First-principles data

Q: What does r²SCAN molecular dynamics give for the recoil ejection of Br from the surface of H-terminated Si(100)-(2×1) (initially one H per dimer atom) with 3.4 H atoms per nm² replaced by Br (kick along the outward normal to the Br atom, which has 1 Br-Si bond to the surface and is outermost, 1.18 nm² cell at 0 K, one trajectory after a recoil of 5.018 eV)?
A: The restoring force F acting on the recoiling Br atom at 16.19 fs is 2.23 eV/Å, the restoring force F acting on the recoiling Br atom at 31.59 fs is 2.23 eV/Å, the restoring force F acting on the recoiling Br atom at 53.59 fs is 1.94 eV/Å, the restoring force F acting on the recoiling Br atom at 77.79 fs is 1.47 eV/Å and the restoring force F acting on the recoiling Br atom at 110.79 fs is 0.52 eV/Å.